Calculated properties

clean Si(001)-(2×1), reaction SiH2Cl2(g) → SiHCl2* + H* (dissociative adsorption) at neighbouring atoms of two dimers in one row (bare Si and bare Si), slab model with a 2.36 nm² lateral cell; rev-vdW-DF2//r2SCAN+rVV10 (remark: r2SCAN+rVV10 missed its lab check on barriers; the path was followed in a higher electronic state); activation barrier relative to the adsorbed state 0.35 eV; overall activation energy, largest rise from any state to a later one 0.35 eV